Q: What does PBE+D3(BJ) give for AlInMgO4 [R3m] ([1-100] axis strained by +2%, remaining dimensions unchanged)?
A: The theoretical minimum direct energy gap is 2.514 eV.

Q: What does HSE06@PBE give for AlLaBaO4 [I4mm] (using the SrLaAlO4 cell parameters)?
A: The theoretical minimum direct energy gap is 4.504 eV.

Q: What does PBE give for Bi2GaScO6 [R3] (+1.6% uniaxial deformation along [11-20])?
A: The theoretical minimum direct energy gap is 3.117 eV.

Task: estimate the HSE06@PBE result for Ca2GaTaO6 [I4/m].
Answer: theoretical minimum direct energy gap 6.194 eV

Q: What does HSE06 give for antifluorite potassium sulfide?
A: The theoretical minimum direct energy gap is 3.474 eV.

Task: estimate the HSE06 result for ferroelectric LiNbO3 [R3c] (-1.5% biaxial strain in the (0001) plane).
Answer: theoretical minimum direct energy gap 4.962 eV
As measured, unstrained LiNbO3 (R3c) has a smallest direct gap of 4.0 eV (single crystal, 298 K, direct transition).

Task: estimate the HSEsol result for orthorhombic perovskite barium titanate.
Answer: theoretical minimum direct energy gap 3.706 eV
Measurements on BaTiO3 (tetragonal, P4mm) find a smallest direct gap of 3.05 eV (single crystal, 298 K, from k^2 extrapolation, optical absorption edge).

Q: What does HSE06@PBE give for AlBNP [R3m]?
A: The theoretical minimum direct energy gap is 2.583 eV.

Q: What does HSE06@PBE give for a two-dimensional crystal of ordered HfS1.5Se0.5 (uniaxial strain of +3% in the sheet plane, transverse to the shortest primitive vector, no Poisson relaxation)?
A: The theoretical minimum direct energy gap is 1.963 eV.

Task: estimate the HSE06@PBE result for CaKCO3F [P-6m2] (biaxially strained by -2.4% in the (0001) plane).
Answer: theoretical minimum direct energy gap 6.273 eV

Task: estimate the GW (G0W0@PBE) result for TiO2 [P42/mnm] (on the lattice of SnO2).
Answer: theoretical minimum direct energy gap 2.699 eV
When unstrained TiO2 (rutile, P42/mnm) is measured, the smallest direct gap is 3.2 eV.

Q: What does PBEsol0 give for CuBiF4 [R-3m]?
A: The theoretical minimum direct energy gap is 3.493 eV.

Q: What does HSE06@PBE give for carbon dioxide [P4_2/mnm]?
A: The theoretical minimum direct energy gap is 2.704 eV.

Task: estimate the mBJ result for lithium tellurite [Cc] (biaxially strained by +1% in the (100) plane).
Answer: theoretical minimum direct energy gap 3.934 eV

Task: estimate the PBE0@PBE result for InGa3Al2P6 [Cm].
Answer: theoretical minimum direct energy gap 2.715 eV

Task: estimate the HSE06@PBE result for HfSiO4 [P-6m2] (-4.5% biaxial strain in the (0001) plane).
Answer: theoretical minimum direct energy gap 5.992 eV

Task: estimate the WC result for InGa2P3 [Cm].
Answer: theoretical minimum direct energy gap 0.699 eV

Task: estimate the mBJ result for YLuAl2O6 [P21/c].
Answer: theoretical minimum direct energy gap 4.776 eV

Task: estimate the LDA result for zinc blende aluminum phosphide [F-43m] (biaxially strained by +1.2% in the (110) plane).
Answer: theoretical minimum direct energy gap 2.946 eV
When unstrained AlP (F-43m) is measured, the smallest direct gap is 3.6 eV (298 K, at zone centre).

Task: estimate the r²SCAN result for a two-dimensional crystal of ScSbTe3 (remark: doubtful).
Answer: theoretical minimum direct energy gap 1.086 eV

Task: estimate the r²SCANh result for CdGeTi2O6 [R3].
Answer: theoretical minimum direct energy gap 2.757 eV

Q: What does GLLB-SC give for ordered Al0.25Ga0.75P [P-43m] (biaxially strained by -1.5% in the (001) plane)?
A: The theoretical minimum direct energy gap is 2.450 eV.

Q: What does HSE06@PBE give for lithium bismuthate [R-3c] (using the LiNbO3 cell parameters)?
A: The theoretical minimum direct energy gap is 2.552 eV.
In the lab, unstrained LiBiO3 (Pccn) shows an optical gap of 1.8 eV (diffuse reflectance).

Q: What does PBE0@PBE give for ordered Si0.5Ge0.5 [Pmma]?
A: The theoretical minimum direct energy gap is 1.779 eV.